Simulation summary

* conversion of CH₃C(O)OOH and GeH(SiH₃)₃ to CH₃COOH and Ge(OH)(SiH₃)₃ in an aqueous medium, undissociated molecules at 1 mol/L in pure water, no explicit solvent: PBE0-D3(BJ)/SMD//B3LYP-D4 (remark: checked against only a few measurements) Gibbs free energy change for the reaction at 25 °C -336.9 kJ/mol
* conversion of NH₂OH and Si(OH)₂(OSiH₃)₂ to Si(OH)₂(ONH₂)(OSiH₃) and SiH₃(OH) in an aqueous medium, undissociated molecules at 1 mol/L in pure water, no explicit solvent: LC-ωPBE-D3(BJ)/SMD//B3LYP-D4 (remark: checked against only a few measurements) Gibbs free energy change for the reaction at 25 °C 23.4 kJ/mol
* aqueous reaction H8F2O5Si5 (SMILES F[Si]1(F)O[SiH2]O[SiH2]O[SiH2]O[SiH2]O1) + H2O → SiF2(OH)(OSiH2OSiH2OSiH2OSiH2OH), undissociated molecules at 1 mol/L in pure water, no explicit solvent: r2SCAN-D4/SMD//B3LYP-D4 (remark: checked against only a few measurements) Gibbs free energy change for the reaction at 25 °C 19.0 kJ/mol
* conversion of NH₃ and Si(OH)₃(SiH₃) to Si(OH)₃(NH₂) and SiH₄ in an aqueous medium, undissociated molecules at 1 mol/L in pure water, no explicit solvent: ωB97M-V/C-PCM//B3LYP-D4 (remark: checked against only a few measurements) Gibbs free energy change for the reaction at 25 °C -83.6 kJ/mol
* the aqueous reaction CH3C(O)OOH + Ge(OH)3(SiH3) → CH3COOH + Ge(OH)3(OSiH3), undissociated molecules at 1 mol/L in pure water, no explicit solvent: LC-ωPBE-D3(BJ)/SMD//B3LYP-D4 (remark: checked against only a few measurements) Gibbs free energy change for the reaction at 25 °C -445.7 kJ/mol
* conversion of H₂O and SiH(SiH₃)₃ to Si(OH)(SiH₃)₃ and H₂ in an aqueous medium, undissociated molecules at 1 mol/L in pure water, no explicit solvent: r2SCAN-D4/SMD//B3LYP-D4 (remark: checked against only a few measurements) Gibbs free energy change for the reaction at 25 °C -38.5 kJ/mol
* solution-phase process HF + [BF₂(OH)₂]⁻ → H₂O + [BF₃(OH)]⁻ (solvent: water), undissociated molecules at 1 mol/L in pure water, no explicit solvent: ωB97M-V/C-PCM//B3LYP-D4 (remark: ωB97M-V favors borates' fluorination far too much, to judge by measurements) Gibbs free energy change for the reaction at 25 °C -53.0 kJ/mol
* conversion of HBr and In(OH)₂(SbH₂)(H₂O) to InBr(OH)₂(H₂O) and SbH₃ in an aqueous medium, undissociated molecules at 1 mol/L in pure water, no explicit solvent: DLPNO-CCSD(T)/CBS//B3LYP-D4 plus ωB97M-V/SMD solvation (remark: checked against only a few measurements) Gibbs free energy change for the reaction at 25 °C -49.1 kJ/mol
* conversion of Si(OH)₂(OSiH₃)(CH₂CH₂CH₃) and H₂O to Si(OH)₃(CH₂CH₂CH₃) and SiH₃(OH) in an aqueous medium, undissociated molecules at 1 mol/L in pure water, no explicit solvent: r2SCAN-D4/SMD//B3LYP-D4 (remark: checked against only a few measurements) Gibbs free energy change for the reaction at 25 °C 5.8 kJ/mol
* conversion of HF and Si(OH)(NH₂)₂(OSiH₃) to SiF(OH)(NH₂)₂ and SiH₃(OH) in an aqueous medium, undissociated molecules at 1 mol/L in pure water, no explicit solvent: LC-ωPBE-D3(BJ)/SMD//B3LYP-D4 (remark: checked against only a few measurements; the continuum hydrates HF too weakly) Gibbs free energy change for the reaction at 25 °C -34.2 kJ/mol
* the aqueous reaction CH3COOH + Al(OH)2(OAl(OH)2(H2O))(H2O) → Al(OH)2(OC(O)(CH3))(H2O) + Al(OH)3(H2O), undissociated molecules at 1 mol/L in pure water, no explicit solvent: r2SCAN-D4/SMD//B3LYP-D4 (remark: checked against only a few measurements) Gibbs free energy change for the reaction at 25 °C 30.0 kJ/mol
* conversion of Si(CH₃)₃(OSiF₃) and HF to Si(OH)(CH₃)₃ and SiF₄ in an aqueous medium, undissociated molecules at 1 mol/L in pure water, no explicit solvent: ωB97M-V/SMD//B3LYP-D4 (remark: checked against only a few measurements; the continuum hydrates HF too weakly) Gibbs free energy change for the reaction at 25 °C 0.4 kJ/mol, electronic energy difference ΔE_el (products minus reactants) 8.8 kJ/mol
* the aqueous reaction HOOCCOOH + Sn(OH)3(OIn(OH)2(H2O)) → Sn(OH)3(OC(O)(C(O)(OH))) + In(OH)3(H2O), undissociated molecules at 1 mol/L in pure water, no explicit solvent: ωB97M-V/C-PCM//B3LYP-D4 (remark: checked against only a few measurements) Gibbs free energy change for the reaction at 25 °C 0.5 kJ/mol
* the aqueous reaction H2O2 + GeH2(OH)(SnH3) → H2O + GeH2(OH)(OSnH3), undissociated molecules at 1 mol/L in pure water, no explicit solvent: ωB97M-V/C-PCM//B3LYP-D4 (remark: checked against only a few measurements) Gibbs free energy change for the reaction at 25 °C -353.1 kJ/mol
* aqueous process that converts HF + Sc(OH)₂(OScF(OH)(H₂O))(H₂O) to ScF₂(OH)(H₂O) + Sc(OH)₃(H₂O), undissociated molecules at 1 mol/L in pure water, no explicit solvent: LC-ωPBE-D3(BJ)/SMD//B3LYP-D4 (remark: checked against only a few measurements; the continuum hydrates HF too weakly) Gibbs free energy change for the reaction at 25 °C -31.4 kJ/mol
* the aqueous reaction SiF3(OSiH3) + H2O → SiH3(OH) + SiF3(OH), undissociated molecules at 1 mol/L in pure water, no explicit solvent: ωB97M-V/C-PCM//B3LYP-D4 (remark: checked against only a few measurements) Gibbs free energy change for the reaction at 25 °C 2.2 kJ/mol